ZrSiO4(110) [I41/amd]/TlAgTe(001) [Pnma] heterointerface / r²SCAN+rVV10 with HSE06 band edges / valence offset (film less substrate) -3.97 eV / conduction offset (film less substrate) 1.64 eV